With HSE06 on r2SCAN+rVV10 geometries, we obtain for non-polar orthorhombic (Pbcn) HfO2 with Zn on 9.38% of the cation sites and compensating vacancies on 4.69% of the O sites (stress-free, one quasi-random Hf29Zn3O61 cell) (remark: not checked against measurements) a calculated E_gap (counting any defect levels) of 5.02 eV.

With LDA, we obtain for wurtzite Al0.67Sc0.33N with 8.33% B on the cation sublattice ((0001) film, εxx = εyy = -1%, single SQS cell (Al28Sc16B4N48)) (remark: the same calculation in HSE06 missed its lab check) a calculated E_gap (counting any defect levels) of 2.42 eV.

Calculations on rubidium tantalate (RbTaO3) (space group Amm2) with G0W0@PBEsol on r2SCAN+rVV10 geometries (remark: not checked against measurements; one mode may be slightly unstable) yield a calculated E_gap of 3.84 eV.

Calculations on wurtzite Al0.67Sc0.33N with Mg on 8.33% of the cation sites and Hf on 8.33% of the cation sites (stress-free, one quasi-random Al24Sc16Hf4Mg4N48 cell) with r2SCAN+rVV10 (remark: the same calculation in HSE06 missed its lab check) yield a calculated E_gap (counting any defect levels) of 2.71 eV.

With HSE06 on r2SCAN+rVV10 geometries, we obtain for perovskite-type SrTiO3 with 2 Nb on the Ti sublattice and 1 vacancy on the Sr sublattice per 4 formula units (relaxed to zero stress, lowest-energy configuration sampled, SG C2) (remark: not checked against measurements) a calculated E_gap of 3.48 eV.

With PBEsol, we obtain for zinc blende GaN doped with 4.17% B on the cation sites (zero stress, one Ga46B2N48 special quasirandom structure (SQS)) (remark: the same calculation in HSE06 missed its lab check) a calculated E_gap (counting any defect levels) of 1.83 eV.

Calculations on t-phase ZrO2 (P42/nmc) with 3.12% Be (cation-site basis) and 1.56% compensating O vacancies (O-site basis) (epitaxial constraint: polar phase (001), biaxial strain -2%, orientation of lowest energy for this phase, 1 SQS, Zr31BeO63) with PBEsol (remark: not checked against measurements) yield a calculated E_gap (counting any defect levels) of 3.95 eV.

Calculations on vacancy-compensated Sc-doped Pca2₁ Hf0.5Zr0.5O2, Sc on 6.25% of cation sites and vacancies on 1.56% of O sites ((001) thin film, in-plane biaxial strain -3%, one Hf15Zr15Sc2O63 quasirandom supercell, homogeneous ferroelectric switching along the Pbcm path in which O²⁻ penetrates the cation planes) with HSE06 on r2SCAN+rVV10 geometries yield a calculated E_gap (at the transition state) of 5.28 eV.